Computed values

Formula & Symmetry & Functional & Remark & Result \\
\hline
triclinic C$_{15}$H$_{17}$BrO$_{3}$S & No. 2 & HSE06 & - & calculated least direct gap 4.29 eV; calculated band gap with spin-orbit coupling 4.29 eV \\
orthorhombic SrZnOTe & No. 19 & HSE06 & - & calculated least direct gap 2.99 eV; calculated band gap with spin-orbit coupling 2.82 eV; calculated least direct gap with spin-orbit coupling 2.82 eV \\
C9H14Br4 & P-1 & HSE06 & - & calculated least direct gap 4.68 eV; calculated band gap with spin-orbit coupling 4.59 eV \\
cubic Sr$_{2}$OsH$_{6}$ & No. 225 & HSE06 & - & calculated least direct gap 3.73 eV; calculated band gap with spin-orbit coupling 3.39 eV; calculated least direct gap with spin-orbit coupling 3.51 eV \\
orthorhombic Rb$_{3}$ZnBr$_{5}$ & No. 62 & HSE06 & - & calculated least direct gap 4.97 eV; calculated band gap with spin-orbit coupling 4.85 eV; calculated least direct gap with spin-orbit coupling 4.85 eV \\
monoclinic K$_{2}$Ca$_{3}$I$_{8}$ & No. 12 & r2SCAN+rVV10 & - & calculated least direct gap 4.47 eV; calculated band gap with spin-orbit coupling 4.12 eV \\
orthorhombic C$_{7}$H$_{5}$Cl$_{2}$NO$_{2}$ & No. 19 & HSE06 & - & calculated least direct gap 4.72 eV; calculated band gap with spin-orbit coupling 4.70 eV \\
tetragonal CeAmV$_{2}$O$_{8}$ & No. 119 & HSE06 & - & calculated least direct gap 1.75 eV \\
monoclinic rubidium carbonate & No. 14 & HSE06 & - & calculated least direct gap 5.31 eV; calculated band gap with spin-orbit coupling 5.31 eV \\
monoclinic C$_{10}$H$_{13}$ClN$_{2}$O$_{3}$S & No. 4 & HSE06 & - & calculated least direct gap 4.94 eV; calculated band gap with spin-orbit coupling 4.77 eV \\
Ac2FeCrO6 & P4/mmm & HSE06 & - & calculated least direct gap 3.49 eV; calculated band gap with spin-orbit coupling 3.35 eV \\
CeAmSe3 & Cmcm & HSE06 & - & calculated least direct gap 0.66 eV \\
monoclinic Cs$_{2}$K$_{3}$PuO$_{6}$ & No. 12 & HSE06 & - & calculated least direct gap 3.49 eV \\
K3As2Br6Cl3 & P-3m1 & HSE06 & - & calculated least direct gap 2.63 eV; calculated band gap with spin-orbit coupling 2.57 eV \\
monoclinic C$_{2}$H$_{6}$ClCuSe & No. 14 & r2SCAN+rVV10 & - & calculated least direct gap 2.90 eV \\
orthorhombic LiNd$_{2}$HO$_{3}$ & No. 71 & HSE06 & 4f levels left out & calculated least direct gap 4.15 eV \\